DFT results

Q: What does SevenNet-0 (machine-learned potential) give for trigonal CsPO₂ (space group P3₁21)?
A: The GH is 2.19 GPa, the Hill Young's modulus EH is 6.02 GPa, the elastic stiffness c11 is 10.40 GPa, the elastic stiffness c12 is 7.10 GPa, the elastic stiffness c13 is 4.27 GPa and the elastic stiffness c33 is 20.57 GPa.

Task: estimate the DFT-LDA result for triclinic CuClI (space group P1) (P1 atomic arrangement with 62% mixed pairs) (remark: doubtful: it includes the strain energy of another functional's geometry).
Answer: total energy with respect to the P1̄ configuration with 54% unlike-atom pairs 24.54 meV atom⁻¹

Q: What does B1WC give for MgPb3Se3Te (space group Pmm2)?
A: The threshold energy for strong absorption (10 per micrometer) is 1.891 eV, the 589 nm reflectivity is 44.81 %, the refractive index n (λ = 589 nm) is 4.880, the absorption index k at 589 nm is 0.892, the refractive index n (λ = 193 nm) is 1.196 and the absorption index k at 193 nm is 1.635.

Task: estimate the HSE06+D3 result for monoclinic C₈H₆Se₂ (space group P2₁/c).
Answer: shortest Se–X distance (X in the first shell) 1.850 angstrom and maximum distance from Se to its first-shell neighbors 1.875 angstrom

Task: estimate the DFT (r2SCAN) result for hexagonal vanadium diboride (-0.8% isotropic strain within the (0001) plane) (remark: without LO-TO splitting).
Answer: highest Γ-point phonon frequency 968 1/cm

Q: What does DFT (PBEsol) give for tetragonal Rb₂MgF₂I₂ (space group I4/mmm) (remark: doubtful)?
A: The hole effective mass (harmonic mean over directions) is 0.874 m₀.

Q: What does hybrid DFT (HSE06) give for Re2S2SeTe (space group Pm)?
A: The theoretical band gap Eg is 0.0 eV.

Task: estimate the BEEF-vdW result for hexagonal Mn₆ZnSn (space group P6̄m2) (remark: not the ground state).
Answer: average DOS within approximately ±0.2 eV of the Fermi level 1.365 states/eV per atom, near-EF spin polarization 36.75 % and largest atomic spin magnetic moment 1.657 μ_B

Task: estimate the TM result for Al2Ti2O7 (space group C2/c) (at 6 GPa) (remark: doubtful).
Answer: hole effective mass (harmonic mean over directions) 2.732 m₀

Task: estimate the DFT (PBEsol) result for hexagonal Mn₃Pb (space group P6₃/mmc) (at a pressure of 2 GPa).
Answer: total magnetic moment per atom 1.2 μB per atom

Q: What does DFT (PBEsol) give for monoclinic Mg₄SnTe₄Se (space group Cm)?
A: The hole effective mass (harmonic mean over directions) is 0.925 m₀.

Q: What does DFT-LDA give for monoclinic RbLiTeBr₄Cl₂ (space group C2) (same cell size and shape as CsLiTeBr₄Cl₂) (remark: doubtful)?
A: The hole effective mass (harmonic mean over directions) is 5.536 m₀.

Q: What does mTASK give for orthorhombic Cd₄MgPbSe₄Te₂ (space group Pmm2) (at a pressure of 3 GPa)?
A: The theoretical band gap Eg is 2.4 eV.

Q: What does PET-OMat-S (machine-learned potential) give for monoclinic Zr₄HfVN₆ (space group C2/m) (remark: without LO-TO splitting)?
A: The highest Γ-point phonon frequency is 717 1/cm.

Task: estimate the DFT-LDA result for rhombohedral Ca₄P₂HBr (space group R3̄m).
Answer: theoretical smallest direct gap 1.659 eV

Q: What does DD-r2SCANH give for triclinic C₁₆H₄₈Ge₄In₂P₂ (space group P1̄)?
A: The theoretical smallest direct gap is 6.422 eV.